Calculated properties

[r²SCAN+rVV10] hydrogen-terminated silicon (100)-(2×1) with one hydrogen atom at each end of every dimer, band of the O-C stretch of CH3 bonded to O (mixed with the skeletal bend at Si bonded to C, two O and Si; 3 modes per cell) at the reacting site after the step Si-H* + Si(nPr)(OMe)3 → Si-Si(nPr)(OMe)2* + MeOH, computational cell 1.2 nm² in area (remark: the product may have lower forms): intensity-weighted ⟨ν̃_harm⟩ = 1087 cm-1, harmonic frequency with H replaced by D = 1039 cm-1
[r²SCAN+rVV10] amorphous SiO2 with 4.1 OH per nm², band of the Si-O stretch of OH bonded to Si (mixed with the motion of the slab's own bonds; the lower in wavenumber of 2 such; one mode per cell) at the reacting site before the step O-H* + SiMe3Cl → O-SiMe2Cl* + CH4, 1.5 nm² cell (remark: such values missed their lab check in r2SCAN+rVV10; one small patch, and a learned potential made the glass; less sure, as it couples to atoms that were held): harmonic frequency = 924 cm-1, harmonic frequency with H replaced by D = 907 cm-1